DFT results

Compound & Space group & Functional & Calculated band gap [eV] \\
\hline
Sr2CaBr6 & Pnma & DFT-HSE06 & 5.67 \\